Calculated properties

Formula, Space group, System, Theory, Remark, Result
zinc-blende GeSi, F-43m, "Re on Si's site, ordered model, charge -1", r²SCAN + T-matrix, "not checked against measurements; the real, disordered material conducts heat much less well", lowest phonon resonance frequency (sharp or broad resonance) in the scattering phase shifts 2.2 THz
outward diffusion of C at the Si-terminated MnP-type RhSi(011) surface, -, "axes b < a < c, 1.3 C atoms/nm², from its most stable site up to 2.15 Å deep to that on the surface", rev-vdW-DF2, not checked against measurements; a lower route may have been missed, "effective barrier for the overall process, ZPE not included 0.51 eV; change in the energy barrier on including zero-point energy -0.05 eV; pre-exp. factor (300 °C) 1.1e+13 s⁻¹"
a single Au adatom on monolayer WS2, -, -, r²SCAN+rVV10, -, "nearest-neighbour distance to S at the saddle point for the most facile hop 2.66 angstrom; transition-state height above the clean surface's topmost atom, for the lowest-barrier hop 2.07 angstrom; Bader charge at the transition state of the lowest-barrier hop -0.01 e; adatom spin moment magnitude (Hirshfeld) at the lowest-barrier hopping saddle point 0.61 Bohr magnetons"
bilayer of SnSSe (S-Sn-Se from the bottom) midway between AbC AbC and AbC BcA stacking, -, "stacking notation starts at the bottom, capitals mark anions", optB86b-vdW, not checked against measurements, potential step ΔV (upper minus lower vacuum) 581.5 mV
reaction MoF6(g) + 3/2 SiHCl3(g) + 3/2 H2(g) → Mo(s) + 3/2 SiF4(g) + 9/2 HCl(g), -, -, ωB97M(2) with measured sublimation enthalpies, the same calculation in ωB97M-V missed its lab check, enthalpy of reaction at 298 K -4.64 eV
"hydroxylated monoclinic HfO2(-111), with 2.3 terminal OH and 2.3 bridging OH per nm²", -, "F atom (bonded to Ti, and to Hf of the surface; one of 2 alike) of intact adsorbed TiF4, coverage 0.76 per nm²", HSE06 ΔSCF on r²SCAN+rVV10 geometries, "its lab check passed, but had no case like this", binding energy Eb of the fluorine 1s level with respect to the vacuum level of the surface without adsorbates (calibrated to one measured line) 690.47 eV
zircon-type ZrSiO₄, -, "F_O–V_Zr center, lowest-energy configuration for each charge state", DD-r²SCAN, not checked against measurements, "Ω_rel for q = -1 with EF at the valence-band maximum 4.2 Å^3; relaxation volume in charge state -1 with the Fermi level at the conduction band minimum -0.1 Å^3; ∂E^f/∂ε_biax, (001) plane, tensile ε > 0, q = -1, EF = VBM -12 meV/%; lowest slope of formation energy vs. tensile strain among defect orientations, uniaxial stress along [100], charge -1, Fermi level at the valence band maximum -70 meV/%; formation energy change per unit tensile strain under [100] uniaxial stress, highest value over orientations, q = -1, EF at the valence band maximum 59 meV/%"
3C-SiC, F-43m, "O on C's site next to interstitial H, 3C polytype, charge +1, C2v symmetry, local vibrational mode: the 2nd highest of 3", PBEsol at r²SCAN's lattice, -, harmonic wavenumber for a supercell of 90 lattice sites with single-k-point sampling 1170 cm-1
reaction Mo((CH3)3CN)2(N(CH3)2)2* → Mo((CH3)3CN)2(N(CH3)2)* + N(CH3)2* on Mo/Si-terminated tetragonal MoSi2(110), -, -, r²SCAN+rVV10//rev-vdW-DF2, this method puts whole depositions too far uphill, ΔrE for separately adsorbed species -1.06 eV
gaseous MoCl5(py), -, name: pentachloro(pyridine)molybdenum, binary-encounter-Bethe (BEB) theory on G0W0 levels//ωB97X-D3(BJ), not checked against measurements, total electron ionization cross section at 10 eV 0.0695 Å²; total electron ionization cross section at 12 eV 1.45 Å²; total electron ionization cross section at 15 eV 6.13 Å²; total electron ionization cross section at 20 eV 14.5 Å²; total electron ionization cross section at 30 eV 25.8 Å²; total electron ionization cross section at 50 eV 34.6 Å²
amorphous InZnO_x (In/Zn = 2/1), -, "O atom (of a hydroxyl; neighbours In at 2.16 Å (which has 6 O), In at 2.17 Å (5 O), In at 2.33 Å (5 O); H at 0.990 Å; 0.99 Å from the defect) at interstitial H (charge +1; as a hydroxyl; nearest metals In at 2.6 Å, In at 2.6 Å, In at 2.7 Å, Zn at 2.8 Å and Zn at 2.9 Å), broadening = 1 eV, energy calibrated to expt. ZnO peak", r²SCAN with a full core hole, such values missed their lab check; a learned potential made the glass, photon energy at which the O K-edge absorption cross section first reaches 0.25 Mb 533.71 eV; normalized first moment of the O K-edge XAS spectrum over 528–548 eV 539.27 eV; energy of the absorption maximum in the single-peaked O K-edge spectrum 538.5 eV
amorphous Ga-Zn oxide (Ga:Zn = 1:1), -, "O atom (bonded to 2 Ga and 1 Zn; 3.47 Å from the defect) at interstitial H (charge +1; as a hydroxyl; nearest metals Zn at 2.5 Å, Ga at 2.5 Å, Ga at 2.5 Å, Ga at 2.6 Å and Zn at 2.8 Å)", HSE06 on r²SCAN geometries, such values missed their lab check; a learned potential made the glass; includes a lasting rearrangement of the glass, ¹⁷O quadrupolar coupling constant C_Q 5.67 MHz
wurtzite gallium nitride, P6₃mc, "Ruᵢ, charge +1, spin 1/2, about Cs symmetry, nucleus: Ga with 4 N at 1.90 to 1.94 Å, 4.2 Å from the atom with the most spin", DD-PBE0 on HSE06 geometries, this charge is never the stable one, e²qQ/h for ⁶⁹Ga 1.67 MHz; spin-up minus spin-down electron count in the atom's Voronoi cell 0.025 electrons
zinc-blende ZnS, -, Clᵢ, G0W0@r²SCAN + r²SCAN relaxation energies, a lower state may be missing; the host's gap may be too narrow; not converged with the cell's size; not checked against measurements, (+/−) CTL above the VBM 1.90 eV
reaction Ni(iPr-amd)2* → Ni(iPr-amd)* + iPr-amd* on Al/Ni-terminated NiAl(110) precovered with 12.2 Al per nm², -, "1.64 nm² cell, iPr-amd: N,N'-diisopropylacetamidinate", optB88-vdW//rev-vdW-DF2, the same calculation in rev-vdW-DF2 missed its lab check on clean surfaces' barriers; the saddle has no imaginary mode on a rigid slab; the surface itself rearranges, ETS relative to the gas-phase reactant -3.65 eV
atomic oxygen incorporated interstitially just below the Si-terminated (10-12) facet of TaSi₂, -, "O adlayer at 9.8 at./nm² (10 at./cell), most weakly held atom buried at its energetically preferred site no more than 2.15 Å down, rest of the layer still on the surface", rev-vdW-DF2, "this method missed its lab check on pure metals; reference state: metastable, as a structure with one of the layer's atoms under the surface lies lower", E − E(O on surface) -0.22 eV
rutile SnO2, P42/mnm, "Tc on Sn's site, charge 0, spin 3/2, about D2h symmetry, nucleus: Sn with 6 O at 2.06 to 2.07 Å, 3.71 Å from the atom with the most spin, mean of 4 alike, the lower in isotropic coupling's size of 2 such", DFT-HSE06, the isotropic part lacks core polarization, smallest-magnitude ¹¹⁹Sn A-tensor principal component -26.9 MHz; A(¹¹⁹Sn) principal value (middle in magnitude) -27.2 MHz; principal ¹¹⁹Sn hyperfine coupling constant of largest magnitude -32.2 MHz
pristine monoclinic WO₃(001) slab after swapping 1.8 O atoms per nm² for 2 F atoms each, -, 1.08 nm² surface cell, r²SCAN+rVV10, -, "highest occupied state of the slab's upper half relative to the vacuum level -8.94 eV; lowest empty level of the top half of the slab, measured from vacuum -6.91 eV"
N_O defect near the interface between amorphous Al₂O₃ and the amorphous InGa₃Zn₂O₈ beneath it, -, "a-InGa₃Zn₂O₈ side, 2.5 Å from interface 1, local coordination 2 Ga + 2 Zn", DFT-HSE06, one site in one model; a metastable level; the glass itself may hold the carrier; includes a wider rearrangement of the stack; not converged with the cell's size; an unsure charge correction; this method missed its lab check, "ε(+5/+4) − E_VBM, a-InGa₃Zn₂O₈ 2.81 eV; conduction band minimum of amorphous InGa₃Zn₂O₈ minus the (+5/+4) charge transition level 0.05 eV; ε(+5/+4) − E_VBM, a-Al₂O₃ 2.56 eV; conduction band minimum of amorphous Al₂O₃ minus the (+5/+4) charge transition level 2.87 eV; ε(+4/+3) − E_VBM, a-InGa₃Zn₂O₈ 2.39 eV; conduction band minimum of amorphous InGa₃Zn₂O₈ minus the (+4/+3) charge transition level 0.47 eV"
"HfSi(210) surface reaction SiClI₃* → SiClI₂* + I* (Si-terminated slab, cell edges b < c < a)", -, -, RPBE//rev-vdW-DF2, an adsorbate has partly split; a pose with a barely broken bond is lower; it probably has a faster way to split; the top lies below the separated reactants or products, activation energy from the adsorbed reactant -0.03 eV
Ir(111) surface with a (2×2) overlayer of O in fcc hollows at 0.25 ML coverage, -, "band of the C-H stretch of CH bonded to two C and Ru (the lower in wavenumber of 2 such; one mode per cell) at the reacting site after the step RuCp2 → C10H9Ru* + H* (RuCp2 dissociates at a C-H bond of a ring), cell area 1.0 nm²", r²SCAN+rVV10, the product may have lower forms, mean internuclear distance r of the bonds taking part in the stretch 1.085 angstrom; longitudinal Cartesian force constant between the bonded atoms 31.9 eV/Å²
amorphous InZnO_x (In/Zn = 1/5), -, "Zn atom (bonded to 4 O at 1.93 to 2.04 Å) (the higher in coupling of 2 such), non-defective cell, melt-quench realization 6", r²SCAN with semicore states, such values missed their lab check; a learned potential made the glass, zinc-67 quadrupolar coupling C_Q 22.5 MHz
nickel, Fm-3m, "ledge along [010] on the (100)-oriented surface, Ni atom coordinated by 6 atoms within 2.94 Å, non-reconstructed (301) vicinal with single-height steps separating terraces of width 5.2 Å", DFT-PBEsol, -, outward relaxation perpendicular to the vicinal surface relative to the bulk-terminated position -0.12 angstrom; mean bond-length relaxation (d − d_bulk)/d_bulk -2.6 %; occupied d-band center relative to the Fermi level -1.60 eV; site-resolved magnetic moment 0.78 Bohr magnetons
the gas-phase dissociation V(NtBu)H3 → VH3 + NtBu, -, -, r²SCAN-D4//ωB97X-D3(BJ), not checked against measurements; the double hybrid and the other functionals disagree, bond dissociation energy (BDE) at 0 K 4.45 eV
RuTi, Pm-3m, "Li dissolved, chemical-potential range limited by precipitation of the pure elements or by vacancies forming spontaneously, without other compounds as competing phases", optB86b-vdW on r²SCAN geometries, the same calculation in r2SCAN missed its lab check; may not be converged with the cell's size; this route is in doubt, "Ru-rich equilibrium activation enthalpy of diffusion via V_Ti, with its most stable site as the zero of energy 5.04 eV; equilibrium Ea for Ti-vacancy-assisted diffusion from the ground-state site, Ti-rich 7.60 eV"
hafnon (hafnium silicate), -, "F_O–Si_Hf center, charge 0, C1 symmetry, atom: the defect's F, with 1 Si and 1 Hf as neighbours", DFT-r2SCAN, -, "ωE (stiffest axis, all other atoms clamped) 664 cm-1; Einstein wavenumber along the intermediate principal axis (all other atoms fixed) 301 cm-1; Einstein wavenumber along the softest principal axis (all other atoms fixed) 216 cm-1"
aqueous cleavage of the Si-N bond of SiF₃-N(SiH₃)₂ (a cluster model of silicon nitride) by acetic acid, -, "associative pathway, 3 additional explicit waters, etchant concentration 1 mol/L", r²SCAN-D4/SMD//B3LYP-D4, this method missed its lab check; another of the molecules may react from a side branch more easily; ωB97M-V's Si-N barriers are far below those from measured etch rates, Gibbs free energy barrier at 25 °C (largest rise from the reactants or any preceding minimum) 35.5 kJ mol⁻¹; lg(k/s⁻¹) per bond from Eyring theory at 25 °C and c(etchant) = 1 mol/L 6.6
the reaction TiCpCl3* → TiCl3* + (Cp)* on Al-terminated γ-TiAl(110) precovered with 6.6 H per nm², -, 1.37 nm² cell, rev-vdW-DF2, "counts from the reactant's rearranged layer; the top may be too high, as its layer is in a higher form than the reactant's; DFT didn't follow the whole path", "Ti-C bond length in the transition state (breaking bond) 3.30 angstrom; ν‡ (magnitude of the imaginary frequency, fixed slab) 51 cm-1; net Bader charge on the adsorbate in the activated complex -1.76 e; ΔZPE‡ (forward) -0.08 eV"
the reaction CF3CHCHC(CF3)O* → CF3CCHC(CF3)O* + H* on Al/Cu-terminated θ-CuAl2(101), -, -, harmonic transition-state theory on optB88-vdW//rev-vdW-DF2, the same calculation in rev-vdW-DF2 missed its lab check on barriers, log10 of the backward rate constant in site⁻¹ s⁻¹ at 300 °C and unit coverages 2.9; log10 of the reaction probability per incident gas molecule at 300 °C 0.0
Ru(0001) surface with a 1/4 ML p(2×2) oxygen adlayer in hcp hollow sites, -, "Br atom (bonded to Si, and to Ru of the surface; one of 3 alike) of intact adsorbed SiBr4, adsorbed at an areal density of 0.99/nm²", PBEsol ΔSCF on r²SCAN+rVV10 geometries, "not checked against measurements; at best metastable, as a reacted form is lower", "BE(Br 3d5/2) + Φ(adsorbate-free surface) − BE(Br 3d5/2, Br bonded to Si in SiBr₄ gas) -1.94 eV"
C at the coincidence interface of Mo(110) with O-terminated α-quartz SiO2(0001), -, "most stable site, one solute atom per 1.19 nm², matched at 17:6 surface cells, rotated by 4.7°, SiO2 strained by -0.9% and -4.3%", DFT-r2SCAN, "an idealized interface, with no sites tried inside the SiO2; the partner has distorted", QTAIM charge of the C solute -1.55 e; V_Vor(C solute) 9.4 Å^3
ordered In₀.₂₅Al₀.₇₅As, P-43m, "B_As, ordered alloy, chemical potentials referenced to the elemental phases", DFT-HSE06, not converged with the cell's size; not checked against measurements, formation energy at the VBM for charge state -1 4.47 eV